Simulation summary

formula & symmetry & system & theory & remark & result \\
\hline
ZrSe₂I₂ & No. 12 & nanosheet, 3 layers & r²SCAN+D3(BJ) & - & electron affinity (EA) 4.50 eV \\
KCuTe & P63/mmc & Pb substituting for Cu, 1 in 8 & r²SCAN & doubtful: the moment doesn't fit the electron count, so bands are partly filled on this k-mesh & calculated max. energy gap near EF 0.280 eV; calculated energy gap between occupied and unoccupied states 0.000 eV \\
Ga₃InN₄ & No. 160 & Cd replacing In, 1 in 4 & PET-OMat-S (machine-learned potential) & - & energy of substitution 1.73 eV \\
CdI2-type SnSe₂ & - & W replacing Sn, 1 in 9 & HSE06 & doubtful: it includes the strain energy of another functional's geometry & energy of substitution 1.26 eV \\
MgTeMoO₆ & - & nanosheet & HSE06 & - & valence band maximum below the vacuum level 8.82 eV \\
CuAuNiCoN & No. 47 & - & LAK & - & net magnetization 0.39 Bohr magnetons per atom \\
LaCO & No. 12 & - & PET-OMAD-S (machine-learned potential) & - & atomic volume 17.0 A^3/atom \\
AlWV & No. 156 & - & MACE-MPA-0 (machine-learned potential) & - & atomic volume 14.7 A^3/atom \\
CaSrBa₂Se₃S & No. 6 & - & PET-MAD-S 1.6 (machine-learned potential) & - & bulk modulus 45 GPa \\
ZrCu₂Rb₂S₄ & No. 12 & - & PBEsol & - & isotropic shear modulus μ (Hill approximation) 29.58 GPa; Young's modulus (Voigt–Reuss–Hill average) 74.19 GPa; νH 0.254; polycrystalline P-wave velocity 4.454 km/s; speed of sound (shear waves, polycrystal) 2.557 km/s; Debye temperature from elastic wave velocities 305.9 K \\
ZnSc₆Se₅ & No. 12 & - & r²SCAN & - & DOS within ~0.4 eV of EF 0.404 states/eV per atom \\
Pt2SeS & P42 & - & WC & doubtful: the gap is so narrow that the bands may be crossed or inverted & calculated band gap 0.06 eV \\
Ti₂MgCaO₆ & No. 146 & Ag replacing Mg, 1 in 4 & PBEsol & - & energy of substitution 6.33 eV \\
Cr2MoAu12 & I4/m & - & PBEsol & - & net magnetization 0.52 Bohr magnetons per atom \\
BiCaBS₄ & No. 12 & nanosheet, 2 layers & HISS+SOC & - & valence band maximum below the vacuum level 6.90 eV \\
Co₄Zr₃Ge₂Si₂ & No. 71 & - & HSE06 & - & DOS within ~0.4 eV of EF 0.392 states/eV per atom \\
Zn₄Cd₄Te₃S₅ & No. 8 & - & PBEsol+D3(BJ) & - & mh* (harmonic average over directions) 0.356 m_e \\
Ta₂CN & No. 187 & (11-20) surface plane, 7.4 Å film & r²SCAN & - & average nearest-neighbor distance ⟨dNN⟩ 2.136 Å; slab thickness d between the centres of the outermost atoms 5.729 Å; minimum distance between any two atoms 2.020 Å \\
MoV & No. 221 & (110) surface plane, 8.6 Å film & LDA & - & work function φ 4.50 eV \\
Al₂InPAs₂ & No. 156 & neutral As on the In site (next to 3 As and 1 P), 48-atom cell & HSE06 & - & calculated max. energy gap near EF 0.930 eV; calculated energy gap between occupied and unoccupied states 0.930 eV \\
Cu₃Ir₂ & No. 166 & (10-11) surface plane, 4.6 Å film & r²SCAN & - & surface energy σ 2.32 J m-2 \\
Hf₂MoNbO₈ & No. 21 & - & LAK & - & highest spin magnetic moment among all atomic sites 2.450 μB \\
K2NiF4-type TiSr₂O₄ & - & Cd replacing Sr, 1 in 10 & r²SCAN & - & energy of substitution 4.71 eV \\
SnGeSe₃ & No. 162 & - & r²SCAN+rVV10 & - & DOS within ~0.2 eV of EF 0.408 states/eV per atom \\